DFT results

| Compound | Symmetry | Case | Method | Remark | Result |
|---|---|---|---|---|---|
| hexagonal La2O3 | - | bromine hopping between interstitial positions, +1 charge state | DFT-HSE06 | - | migration energy barrier Em parallel to the (0 0 1) plane 2.64 eV |
| WS2 | - | F migration by the interstitial mechanism, bulk 2H, charge -1 | DFT-r2SCAN | r2SCAN's barrier changed by -0.12 eV from the smaller supercell to the larger, so it may not be converged in the cell's size; this method missed its lab check | energy barrier for diffusion within the (0 0 1) plane 1.29 eV |
| β-Ga2O3 | - | potassium hopping between interstitial positions, +1 charge state | RPA+ on r²SCAN's orbitals | this method missed its lab check | diffusion barrier along [0 1 0] 0.41 eV |
| zircon-type HfSiO4 | - | gold hopping between interstitial positions, -1 charge state | DFT-r2SCAN | - | migration energy barrier along the [0 0 1] direction 0.39 eV; upper limit of the migration energy for three-dimensional diffusion 1.04 eV |
| Ba2Sn | Fm-3m | Ba migration by the interstitial mechanism, charge: 2, path: the easiest | HSE06 on a learned potential's paths | - | migration energy ΔEm 0.43 eV |
| zinc-blende InP | - | diffusion of the Si_In-Vac_In complex, -2 charge state | DFT-HSE06 | - | 3D migration barrier 3.14 eV; highest saddle-point energy for solute jumps 3.14 eV |
| InGaAs2 | - | Pt migration by the interstitial mechanism, ordered zinc-blende, charge +1, unpaired electrons: 1 | DFT-HSE06 | The search reached its limit of time before it had tried every likely hop, so a lower path is likelier than usual | migration energy (at least along the [1 -1 0] direction) 0.72 eV |
| rock-salt MgO | - | zinc hopping between interstitial positions, neutral | RPA+ on r²SCAN's orbitals | this method missed its lab check | 3D migration barrier 0.87 eV |
| CdTe | - | Cl migration by the vacancy mechanism, zinc-blende, on Te's site, paired with a vacancy of Te, charge +3 | DFT-r2SCAN | The guest and the vacancy have formal charges of one sign, so they may repel, and be kept together only by the definition; The lowest form's or the saddle's largest moves, in the smaller cell and then in HSE06, add up to over 0.8 Å, so HSE06's value is less sure; this method missed its lab check | 3D migration barrier 1.09 eV |
| TiO2 | - | O migration by the vacancy mechanism, rutile, charge +2 | RPA+ on HSE06's orbitals | not checked against measurements | migration barrier for the shortest hop (2.54 Å) 0.81 eV |
| Li2SnSe3 | Cc | Li migration by the interstitial mechanism, charge: 1, path: the easiest | r²SCAN+rVV10 on a learned potential's paths | - | migration energy ΔEm 0.32 eV |
| KBr | - | K migration by the vacancy mechanism, rock-salt, charge -1 | DFT-r2SCAN | - | migration barrier for the shortest hop (4.67 Å) 0.64 eV |